{"compound": "Cd5Hg2S4Se3", "space_group": "R3m", "method": "PET-OMAD-S (machine-learned potential)", "volume per atom [Å³/atom]": 26.3}
{"compound": "cesium thallium fluoride (Cs3TlF4)", "space_group": "R3m", "method": "HSE", "CBM effective mass [m_e]": 0.63}
{"compound": "Mg-Pd-In compound MgPd6In", "space_group": "P4/mmm", "method": "rev-vdW-DF2", "volume per atom [Å³/atom]": 15.9}
{"compound": "cesium rhodium oxide (Cs3RhO4)", "space_group": "I4/mmm", "method": "SCAN", "remark": "doubtful: the run may have ended in a false, metastable or unconverged electronic or spin state", "calculated E_g [eV]": 0.00}
{"compound": "In2ScAlO6", "space_group": "C2/m", "method": "WC", "E_form [eV atom⁻¹]": -2.46}
{"compound": "scandium lead tantalum oxide (ScPb2TaO6)", "space_group": "I4/m", "method": "MACE-MPA-0 (machine-learned potential)", "volume per atom [Å³/atom]": 13.8}
{"compound": "ordered W0.75Mo0.25Mn2", "space_group": "P3m1", "method": "r²SCAN", "E_form [eV atom⁻¹]": 0.22}
{"compound": "Ti-Co-In compound Ti2Co2In", "space_group": "P4/mbm", "method": "vdW-DF-cx", "remark": "doubtful: it includes the strain energy of another functional's geometry", "E_form [eV atom⁻¹]": -0.35}
{"compound": "In", "space_group": "I4/mmm", "system": "[001] axis strained uniaxially by +2%", "method": "r²SCAN", "cell parameter a [Å]": 3.221, "lattice parameter c [Å]": 5.112, "theoretical density [g cm⁻³]": 7.191, "avg. NN distance r_NN [Å]": 3.221, "shortest In nearest-neighbour distance [Å]": 3.221, "maximum first-shell bond length around indium [Å]": 3.423, "lab value": "unstrained In (I4/mmm): density 7.28 g/cm³ (298 K, from structural data); unstrained In (face-centred tetragonal, I4/mmm): a = 4.594 Å (face-centred tetragonal cell)"}
{"compound": "NiMo", "space_group": "Pm-3m", "method": "DFT-LDA", "remark": "without LO-TO splitting", "highest phonon wavenumber at q = 0 (without LO–TO splitting) [cm^-1]": 72}
{"compound": "lithium lutetium iron oxide (LiLu2FeO6)", "space_group": "R-3", "system": "120° spin spiral", "method": "PBEsol+U", "maximum spin magnetic moment on a single atom [μ_B]": 2.620, "energy difference E − E(ferromagnetic start) [meV per Fe atom]": -1.524}
{"compound": "cobalt indium tin antimonide (Co2In2SnSb)", "space_group": "R3m", "method": "GGA-PBEsol", "E_form [eV atom⁻¹]": -0.04}
{"compound": "YPd5Al4", "space_group": "P4/mmm", "system": "+0.75% uniaxial strain along [100]", "method": "HISS", "remark": "doubtful", "density of electronic states g(E) within roughly 0.2 eV on either side of the Fermi level [states/eV per atom]": 0.296}
{"compound": "lead copper oxide (PbCu2O2)", "space_group": "I4_1/amd", "method": "r²SCAN", "remark": "doubtful", "reciprocal of the direction-averaged inverse hole effective mass [m_e]": 1.006}
{"compound": "scandium copper indium oxide (Sc2CuInO5)", "space_group": "P3m1", "method": "r2SCAN+rVV10", "R at 589 nm [%]": 13.15, "real part of the complex refractive index at 589 nm": 2.087, "k at 589 nm": 0.289, "real part of the complex refractive index at 193 nm": 2.401, "k at 193 nm": 1.105}
{"compound": "ordered In0.25Al0.75N", "space_group": "R3m", "method": "PET-OMAD-S (machine-learned potential)", "E_form [eV atom⁻¹]": -1.03}